Within DFT-r2SCAN, ThMnZnGe2 (P42/mmc) is found to have a maximum local magnetic moment of 3.62 Bohr magnetons, a μ0M of 0.00 T, an abs(P(EF)) of 0.0 % and a FM stabilisation energy against the most favourable competing order of -40.1 meV per magnetic atom.